Computed values

trigonal ReS3TaTe in No. 156 | HSE06+D3(BJ) | elastic stiffness constant C13: 21.06 GPa | elastic stiffness constant C33: 102.5 GPa | elastic stiffness constant C44: 20.50 GPa | maximum local spin moment: 0.340 μB | Poisson's ratio (Hill): 0.332
rhombohedral AuCa2Co3 in No. 166 | HSE06 hybrid DFT | elastic stiffness constant C13: 36.89 GPa | elastic stiffness constant C33: 105.7 GPa | elastic stiffness constant C44: 13.48 GPa | maximum local spin moment: 1.893 μB | Poisson's ratio (Hill): 0.324 | aggregate compressional wave velocity VP: 3.853 km/s
rhombohedral RbRhSe2 in No. 160 | GGA-PBEsol | elastic stiffness constant C13: 34.91 GPa | elastic stiffness constant C33: 80.18 GPa | elastic stiffness constant C44: 26.77 GPa | Poisson's ratio (Hill): 0.282 | aggregate compressional wave velocity VP: 3.998 km/s | vt (polycrystal): 2.202 km/s
trigonal Li2SrTe2 in No. 164 | GGA-PBEsol | elastic stiffness constant C13: 19.62 GPa | elastic stiffness constant C33: 58.06 GPa | elastic stiffness constant C44: 20.70 GPa | Poisson's ratio (Hill): 0.245 | aggregate compressional wave velocity VP: 3.667 km/s | vt (polycrystal): 2.132 km/s
trigonal Be4Hg2S3Se3 in No. 156 | SOGGA | elastic stiffness constant C13: 47.39 GPa | elastic stiffness constant C33: 171.2 GPa | elastic stiffness constant C44: 32.19 GPa | Poisson's ratio (Hill): 0.294 | aggregate compressional wave velocity VP: 4.584 km/s | vt (polycrystal): 2.474 km/s
rhombohedral Ge2IrSr in No. 166 | HSE06 hybrid DFT | elastic stiffness constant C13: 48.14 GPa | elastic stiffness constant C33: 91.95 GPa | elastic stiffness constant C44: 43.83 GPa | Poisson's ratio (Hill): 0.329 | aggregate compressional wave velocity VP: 3.949 km/s | vt (polycrystal): 1.995 km/s
tetragonal AlIr2Mo in No. 123 | HSE06 hybrid DFT | elastic stiffness constant C13: 199.4 GPa | elastic stiffness constant C33: 472.5 GPa | elastic stiffness constant C44: 210.7 GPa | Poisson's ratio (Hill): 0.244 | aggregate compressional wave velocity VP: 6.032 km/s | vt (polycrystal): 3.512 km/s
rhombohedral AlCdPSe in No. 160 | GGA-PBEsol | elastic stiffness constant C13: 43.70 GPa | elastic stiffness constant C33: 132.4 GPa | elastic stiffness constant C44: 24.20 GPa | Poisson's ratio (Hill): 0.316 | aggregate compressional wave velocity VP: 4.916 km/s | vt (polycrystal): 2.548 km/s
rhombohedral AuCd2Ni in No. 160 | GGA-PBEsol | elastic stiffness constant C13: 83.39 GPa | elastic stiffness constant C33: 141.4 GPa | elastic stiffness constant C44: 20.97 GPa | Poisson's ratio (Hill): 0.409 | aggregate compressional wave velocity VP: 3.339 km/s | vt (polycrystal): 1.311 km/s
hexagonal Al3CoIr2Ti3 in No. 189 | GGA-PBEsol | elastic stiffness constant C13: 134.6 GPa | elastic stiffness constant C33: 226.4 GPa | elastic stiffness constant C44: 91.48 GPa | maximum local spin moment: 0.321 μB | Poisson's ratio (Hill): 0.317 | aggregate compressional wave velocity VP: 5.771 km/s
Ba2MgCl6 in P-62m | GGA-PBEsol | elastic stiffness constant C13: 29.69 GPa | elastic stiffness constant C33: 67.42 GPa | elastic stiffness constant C44: 7.12 GPa | Poisson's ratio (Hill): 0.372 | aggregate compressional wave velocity VP: 3.885 km/s | vt (polycrystal): 1.756 km/s
tetragonal AlLa2Y in No. 99 | GGA-PBEsol | elastic stiffness constant C13: 32.04 GPa | elastic stiffness constant C33: 39.51 GPa | elastic stiffness constant C44: 36.52 GPa | Drude ħω_p (rms average over x, y and z): 3.483 eV | Drude ħω_p (ab-plane component): 3.833 eV | unscreened plasma frequency along c: 2.647 eV